DFT results

[r2SCAN meta-GGA] rhombohedral silver bismuth selenide: 11 component of the elastic stiffness tensor in Voigt notation = 97.9 GPa, 12 component of the elastic stiffness tensor in Voigt notation = 47.4 GPa, 13 component of the elastic stiffness tensor in Voigt notation = 47.3 GPa, 33 component of the elastic stiffness tensor in Voigt notation = 75.8 GPa, 44 component of the elastic stiffness tensor in Voigt notation = 17.2 GPa, 14 component of the elastic stiffness tensor in Voigt notation = 3.1 GPa
[r²SCAN+rVV10] Sr2SnGeN (P21/m, no. 11): 46 component of the elastic stiffness tensor in Voigt notation = 5.0 GPa
[r²SCAN+rVV10] MgZrSe3 (P21/m, no. 11): 11 component of the elastic stiffness tensor in Voigt notation = 73.1 GPa, 12 component of the elastic stiffness tensor in Voigt notation = 23.9 GPa, 13 component of the elastic stiffness tensor in Voigt notation = 36.7 GPa, 22 component of the elastic stiffness tensor in Voigt notation = 108 GPa, 23 component of the elastic stiffness tensor in Voigt notation = 26.0 GPa, 33 component of the elastic stiffness tensor in Voigt notation = 100 GPa
[r²SCAN+rVV10] LiBr7 (P-1, no. 2): 24 component of the elastic stiffness tensor in Voigt notation = 0.4 GPa, 25 component of the elastic stiffness tensor in Voigt notation = 1.0 GPa, 26 component of the elastic stiffness tensor in Voigt notation = -0.4 GPa, 34 component of the elastic stiffness tensor in Voigt notation = -2.2 GPa, 35 component of the elastic stiffness tensor in Voigt notation = -1.9 GPa, 36 component of the elastic stiffness tensor in Voigt notation = -2.5 GPa
[r²SCAN+rVV10] C9H25NOPbSi2 (P-1): 24 component of the elastic stiffness tensor in Voigt notation = 1.5 GPa, 25 component of the elastic stiffness tensor in Voigt notation = 0.4 GPa, 26 component of the elastic stiffness tensor in Voigt notation = -0.5 GPa, 34 component of the elastic stiffness tensor in Voigt notation = 3.1 GPa, 35 component of the elastic stiffness tensor in Voigt notation = -0.2 GPa, 36 component of the elastic stiffness tensor in Voigt notation = 1.0 GPa
[r²SCAN+rVV10] PdAuTe4 (P2/m, no. 10): 46 component of the elastic stiffness tensor in Voigt notation = 14.0 GPa
[r2SCAN meta-GGA] Cs2RbLuF6 (Fm-3m, no. 225): 11 component of the elastic stiffness tensor in Voigt notation = 74.8 GPa, 12 component of the elastic stiffness tensor in Voigt notation = 12.6 GPa, 44 component of the elastic stiffness tensor in Voigt notation = 6.5 GPa
[r2SCAN meta-GGA] Zn2MnS3 (Cc, no. 9): 44 component of the elastic stiffness tensor in Voigt notation = 24.4 GPa, 55 component of the elastic stiffness tensor in Voigt notation = 24.5 GPa, 66 component of the elastic stiffness tensor in Voigt notation = 31.6 GPa, 15 component of the elastic stiffness tensor in Voigt notation = 10.8 GPa, 25 component of the elastic stiffness tensor in Voigt notation = -9.8 GPa, 35 component of the elastic stiffness tensor in Voigt notation = 0.3 GPa
[r2SCAN meta-GGA] La3Co4Si4 (I-43m, no. 217): 11 component of the elastic stiffness tensor in Voigt notation = 206 GPa, 12 component of the elastic stiffness tensor in Voigt notation = 53.5 GPa, 44 component of the elastic stiffness tensor in Voigt notation = 57.7 GPa
[r²SCAN+rVV10] 3R-NbSe2 (R3m): 11 component of the elastic stiffness tensor in Voigt notation = 149 GPa, 12 component of the elastic stiffness tensor in Voigt notation = 52.7 GPa, 13 component of the elastic stiffness tensor in Voigt notation = 9.9 GPa, 33 component of the elastic stiffness tensor in Voigt notation = 45.1 GPa, 44 component of the elastic stiffness tensor in Voigt notation = 11.4 GPa, 14 component of the elastic stiffness tensor in Voigt notation = 2.6 GPa
[r²SCAN+rVV10] C6H10Cu4I4N8S2 (P-1, no. 2): 44 component of the elastic stiffness tensor in Voigt notation = 11.5 GPa, 55 component of the elastic stiffness tensor in Voigt notation = 11.5 GPa, 66 component of the elastic stiffness tensor in Voigt notation = 7.2 GPa, 14 component of the elastic stiffness tensor in Voigt notation = -2.1 GPa, 15 component of the elastic stiffness tensor in Voigt notation = 3.9 GPa, 16 component of the elastic stiffness tensor in Voigt notation = 1.7 GPa
[r2SCAN meta-GGA] Ni6ZnSn (P-6m2, no. 187): 11 component of the elastic stiffness tensor in Voigt notation = 287 GPa, 12 component of the elastic stiffness tensor in Voigt notation = 144 GPa, 13 component of the elastic stiffness tensor in Voigt notation = 113 GPa, 33 component of the elastic stiffness tensor in Voigt notation = 339 GPa, 44 component of the elastic stiffness tensor in Voigt notation = 65.1 GPa
[r2SCAN meta-GGA] Ag5Se (Cmmm, no. 65): 44 component of the elastic stiffness tensor in Voigt notation = 20.5 GPa, 55 component of the elastic stiffness tensor in Voigt notation = 35.1 GPa, 66 component of the elastic stiffness tensor in Voigt notation = 19.0 GPa
[r2SCAN meta-GGA] MgRhGa2 (P21/c, no. 14): 46 component of the elastic stiffness tensor in Voigt notation = 4.4 GPa
[r2SCAN meta-GGA] Ag6TiF12 (R-3, no. 148): 15 component of the elastic stiffness tensor in Voigt notation = -1.5 GPa
[r²SCAN+rVV10] Ba3InN (C2/m, no. 12): 46 component of the elastic stiffness tensor in Voigt notation = -0.6 GPa
[r2SCAN meta-GGA] Sc3AsS (Pnma, no. 62): 11 component of the elastic stiffness tensor in Voigt notation = 133 GPa, 12 component of the elastic stiffness tensor in Voigt notation = 61.6 GPa, 13 component of the elastic stiffness tensor in Voigt notation = 50.3 GPa, 22 component of the elastic stiffness tensor in Voigt notation = 170 GPa, 23 component of the elastic stiffness tensor in Voigt notation = 58.0 GPa, 33 component of the elastic stiffness tensor in Voigt notation = 159 GPa
[r2SCAN meta-GGA] CrAlGe (Fdd2): 44 component of the elastic stiffness tensor in Voigt notation = 64.3 GPa, 55 component of the elastic stiffness tensor in Voigt notation = 48.8 GPa, 66 component of the elastic stiffness tensor in Voigt notation = 69.4 GPa
[r²SCAN+rVV10] Rb2P2S6 (Immm, no. 71): 11 component of the elastic stiffness tensor in Voigt notation = 45.8 GPa, 12 component of the elastic stiffness tensor in Voigt notation = 4.2 GPa, 13 component of the elastic stiffness tensor in Voigt notation = 4.8 GPa, 22 component of the elastic stiffness tensor in Voigt notation = 19.1 GPa, 23 component of the elastic stiffness tensor in Voigt notation = 10.8 GPa, 33 component of the elastic stiffness tensor in Voigt notation = 31.8 GPa
[r2SCAN meta-GGA] SrNiRhAl5 (Imm2): 11 component of the elastic stiffness tensor in Voigt notation = 139 GPa, 12 component of the elastic stiffness tensor in Voigt notation = 55.4 GPa, 13 component of the elastic stiffness tensor in Voigt notation = 40.1 GPa, 22 component of the elastic stiffness tensor in Voigt notation = 170 GPa, 23 component of the elastic stiffness tensor in Voigt notation = 58.8 GPa, 33 component of the elastic stiffness tensor in Voigt notation = 118 GPa
[r2SCAN meta-GGA] Hf2ON2 (P1, no. 1): 45 component of the elastic stiffness tensor in Voigt notation = 7.8 GPa, 46 component of the elastic stiffness tensor in Voigt notation = -0.6 GPa, 56 component of the elastic stiffness tensor in Voigt notation = 0.0 GPa
[r2SCAN meta-GGA] FeSi-type OsSi (P213): 11 component of the elastic stiffness tensor in Voigt notation = 268 GPa, 12 component of the elastic stiffness tensor in Voigt notation = 202 GPa, 44 component of the elastic stiffness tensor in Voigt notation = 166 GPa
[r2SCAN meta-GGA] Ni2Pd (I4/mmm, no. 139): 11 component of the elastic stiffness tensor in Voigt notation = 305 GPa, 12 component of the elastic stiffness tensor in Voigt notation = 127 GPa, 13 component of the elastic stiffness tensor in Voigt notation = 177 GPa, 33 component of the elastic stiffness tensor in Voigt notation = 243 GPa, 44 component of the elastic stiffness tensor in Voigt notation = 126 GPa, 66 component of the elastic stiffness tensor in Voigt notation = 73.2 GPa
[r2SCAN meta-GGA] Ag9Si2O8(NO3) (P1, no. 1): 44 component of the elastic stiffness tensor in Voigt notation = 14.1 GPa, 55 component of the elastic stiffness tensor in Voigt notation = 12.3 GPa, 66 component of the elastic stiffness tensor in Voigt notation = 21.0 GPa, 14 component of the elastic stiffness tensor in Voigt notation = 8.9 GPa, 15 component of the elastic stiffness tensor in Voigt notation = 0.2 GPa, 16 component of the elastic stiffness tensor in Voigt notation = -9.3 GPa